When LiCo2P3O10 in P21/m is calculated with HSE06, the theoretical min. direct gap is 4.69 eV. When AlCa₅ in Pnma, orthorhombic is calculated with r2SCAN, the cell volume per atom is 38.3 Å³/atom.